First-principles data

rev-vdW-DF2 run on clean Co(0001) single-crystal surface, ordered monolayer of the phosphonic acid C4H11O3P (R-PO(OH)2 → RPO3* + H2, R = butyl), 1-molecule cell, 3.17 molecules/nm² (remark: not checked against measurements; uncertain by about 0.2 μB) finished: coating-induced spin moment change of the ferromagnetic slab = 0.3 μB per molecule